Crystal  Symmetry  System  observed  Method  Result
B2 TiCu  -  -  TiCu (amorphous): Young's modulus = 96.7 GPa (293 K), Poisson's ratio = 0.36 (293 K)  SevenNet-l3i5 (machine-learned potential)  polycrystalline shear modulus in the Voigt-Reuss-Hill approximation 32.37 GPa; Young's modulus (Voigt–Reuss–Hill average) 89.70 GPa; second-order elastic constant C11 149.2 GPa; second-order elastic constant C12 121.6 GPa; second-order elastic constant C44 56.50 GPa; Voigt-Reuss-Hill Poisson ratio ν_VRH 0.386
Ni2CoRu  No. 44  +0.75% uniaxial strain along [001]  -  GGA-PBEsol  lattice parameter a 2.509 Å; lattice constant b 8.160 Å; c 4.413 Å; ρ 10.20 g/cm³; average nearest-neighbour interatomic distance 2.496 Å; shortest Co–X distance (X in the first shell) 2.494 Å
Al4Pt2W2Nb  No. 21  at 4 GPa  -  PBEsol+DMFT  long-time d-shell moment in the paramagnet (maximum over sites) 0.164 μB; largest equal-time local magnetic moment of any d shell 1.750 μB; quasiparticle mass enhancement 1.032
IrNb  No. 10  -  -  r²SCAN  enthalpy of formation -0.58 eV per atom
InSbS3  No. 156  -  -  TASK  calculated bandgap energy 1.55 eV
Be2CuGaTe4  I-42m  -  -  MS2  calculated bandgap energy 1.02 eV
Pd4MnSc3  No. 123  -  -  GGA-PBEsol  mean atomic volume 16.6 Å³ per atom
SiO2  No. 19  -  -  BEEF-vdW  mh* (harmonic average over directions) 1.937 mₑ